{"compound": "Hf2Zr3Rh3", "space_group": "Immm", "method": "SevenNet-0 (machine-learned potential)", "remark": "doubtful: it relaxed to a cell whose proportions differ from the given one's by over 8%", "lowest optical phonon at the zone centre (negative if imaginary) [cm⁻¹]": -26.24}
{"compound": "Ga2SnBi2", "space_group": "I4/mmm, #139", "method": "DFT-PBEsol", "lowest optical phonon at the zone centre (negative if imaginary) [cm⁻¹]": 45.05}
{"compound": "HfPdIn", "space_group": "P-62m, #189", "method": "PET-OMAD-S (machine-learned potential)", "lowest optical phonon at the zone centre (negative if imaginary) [cm⁻¹]": 74.50}
{"compound": "Pd5BiSe2", "space_group": "I4/mmm, #139", "method": "rVV10", "lowest optical phonon at the zone centre (negative if imaginary) [cm⁻¹]": 58.22}
{"compound": "SrSn5", "space_group": "Immm, #71", "method": "PET-MAD-S 1.6 (machine-learned potential)", "lowest optical phonon at the zone centre (negative if imaginary) [cm⁻¹]": 39.95}
{"compound": "In2TeS", "space_group": "Pmn21, #31", "method": "DFT-PBEsol", "lowest optical phonon at the zone centre (negative if imaginary) [cm⁻¹]": 31.69}
{"compound": "MnPt5Ni6", "space_group": "Cmmm, #65", "method": "DFT-PBEsol", "lowest optical phonon at the zone centre (negative if imaginary) [cm⁻¹]": 87.28}
{"compound": "ScZrRuIr", "space_group": "F-43m, #216", "method": "DFT-PBEsol", "lowest optical phonon at the zone centre (negative if imaginary) [cm⁻¹]": 163.0}
{"compound": "Pt4Cu5Al", "space_group": "P-1, #2", "method": "EAM (force field)", "lowest optical phonon at the zone centre (negative if imaginary) [cm⁻¹]": 74.06}
{"compound": "ZrIrAs", "space_group": "P-6m2", "method": "DFT-PBEsol", "lowest optical phonon at the zone centre (negative if imaginary) [cm⁻¹]": 92.86}
{"compound": "CuAuSn", "space_group": "F-43m, #216", "method": "DFT-PBEsol", "lowest optical phonon at the zone centre (negative if imaginary) [cm⁻¹]": 105.5}
{"compound": "TaNbMoP3", "space_group": "Cm, #8", "method": "PET-OMat-S (machine-learned potential)", "lowest optical phonon at the zone centre (negative if imaginary) [cm⁻¹]": 133.6}